Q: What does TASK give for O interstitial near the amorphous ZrO2/amorphous Al2O3 interface (2.6 Å into the amorphous Al2O3 from interface 2, bonded to 2 Al + 1 O at charge +2, bonded to 3 Al at charge -2) (remark: one site in one model; a metastable level in HSE06; the defect moves or rebonds away from this site; not converged with the cell's size; its depth differs with its charge; the same calculation in HSE06 missed its lab check)?
A: The -1/-2 trap level above the valence band edge of amorphous ZrO2 is 1.15 eV.